DFT results

When S on N's site next to a vacancy of Al in wurtzite AlN (space group P63mc) (charge -1, spin 1/2, about C1 symmetry, nucleus: Al with 4 N at 1.87 to 1.89 Å, 1.87 Å from the atom with the most spin) is calculated with PBEsol on HSE06 geometries (remark: the isotropic part lacks core polarization), the isotropic ²⁷Al hyperfine coupling a is -23.8 MHz and the axial ²⁷Al hyperfine coupling b (A∥ = a + 2b) is 0.95 MHz.

We ran PBEsol on HSE06 geometries on N on O's site next to a vacancy of Al in θ-Al2O3 (space group C2/m) (charge -1, spin 1/2, on the Al site with 4 O at a mean 1.77 Å and the O site with 3 Al at a mean 1.79 Å, about C1 symmetry, nucleus: Al with 3 O at 1.74 to 1.78 Å and 1 N at 1.89 Å, 1.89 Å from the atom with the most spin) (remark: this charge is never the stable one; the isotropic part lacks core polarization) and found that its isotropic ²⁷Al hyperfine coupling a is -12.6 MHz and its axial ²⁷Al hyperfine coupling b (A∥ = a + 2b) is 2.24 MHz.